Crystal & Space group & Case & Method & Remark & Energy difference ΔE with respect to the Cm arrangement having 62% dissimilar-atom pairs [meV/atom] \\
\hline
ordered Sn0.25Ge0.5Si0.25 & Cm & R3m site ordering, fraction of unlike pairs = 25% & revTPSS & doubtful: it includes the strain energy of another functional's geometry & 19.45 \\